We ran r2SCAN+rVV10 on CuZrSiAs (space group No. 129) and found that its atomic volume is 16.0 Å³/atom.

When Bi2InCa3Ba3 (space group No. 189) is calculated with PBE, the largest site-resolved magnetic moment is 0.06 μB, the magnetization is 0.03 T, the spin polarization ratio at the Fermi energy (absolute value) is 85 % and the E(lowest non-FM order) − E(FM) is 6 meV per magnetic atom.